Computed values

According to PBE, the (101) surface of L10 CoPt (P4/mmm) (6.5 Å film) has a density of states N(E) averaged over approximately EF ± 0.2 eV of 1.131 states/eV per atom, a spin polarisation of the electronic states near the Fermi level of -62.07 % and a largest local magnetic moment (spin contribution) of 2.004 μB.

At the r2SCAN level, a (11-20) film of CoNiSi4 (about 9 Å thick ({110} on the underlying cubic axes), with Ru for the outermost Co) shows a density of states N(E) averaged over approximately EF ± 0.2 eV of 0.358 states/eV per atom.

At the LDA level, a 2D sheet of MoAsI (R3m, No. 160) (layer count 5) shows a density of states N(E) averaged over approximately EF ± 0.2 eV of 0.363 states/eV per atom.

According to r2SCAN+rVV10, the (010) surface of PtNiGeSi (P21/m) (7.1 Å film) has a density of states N(E) averaged over approximately EF ± 0.2 eV of 0.509 states/eV per atom.

At the vdW-DF-cx level, the (101) surface plane of θ-Al2Cu (I4/mcm, No. 140) (3.8 Å thick film) shows a density of states N(E) averaged over approximately EF ± 0.2 eV of 0.510 states/eV per atom.

At the r2SCAN level, the (001) surface plane of CrB-type niobium monoboride (7.9 Å thick film) (remark: doubtful) shows a density of states N(E) averaged over approximately EF ± 0.2 eV of 0.259 states/eV per atom.

According to PBEsol, the (110) surface plane of β-PdCu (14.7 Å thick film) (remark: doubtful) has a density of states N(E) averaged over approximately EF ± 0.2 eV of 0.740 states/eV per atom.

At the PBE level, the (001) surface plane of BaNi2As2 (C2/m, No. 12) (7.8 Å thick film) shows a density of states N(E) averaged over approximately EF ± 0.2 eV of 0.548 states/eV per atom.

According to r2SCAN, a (0001)-oriented slab of vanadium disilicide (VSi2) (approximately 11 Å thick) (remark: doubtful) has a density of states N(E) averaged over approximately EF ± 0.2 eV of 0.854 states/eV per atom.

According to PBE, NiAl2 (P-3m1, No. 164) has a density of states N(E) averaged over approximately EF ± 0.2 eV of 0.414 states/eV per atom.

According to PBE, AgCuAl2 (P-6m2, No. 187) has a density of states N(E) averaged over approximately EF ± 0.2 eV of 0.251 states/eV per atom and a mean Fermi speed of 8.665 10⁵ m/s.

According to r2SCAN, the (001) surface plane of fcc titanium (12.3 Å thick film) has a density of states N(E) averaged over approximately EF ± 0.2 eV of 2.017 states/eV per atom.

At the LDA level, the (010) surface of HfTiN2 (Pmmn) (8.7 Å film) shows a density of states N(E) averaged over approximately EF ± 0.2 eV of 0.415 states/eV per atom.

At the r2SCAN level, D023 zirconium trialuminide (I4/mmm, No. 139) shows a density of states N(E) averaged over approximately EF ± 0.2 eV of 0.249 states/eV per atom.

At the PBE level, the (110) surface plane of fluorite-type lutetium dihydride (8.8 Å thick film) shows a density of states N(E) averaged over approximately EF ± 0.2 eV of 0.237 states/eV per atom.

According to PBE, the (110) surface plane of B2 nickel monoaluminide (Pm-3m, No. 221) (18.4 Å thick film) has a density of states N(E) averaged over approximately EF ± 0.2 eV of 0.470 states/eV per atom.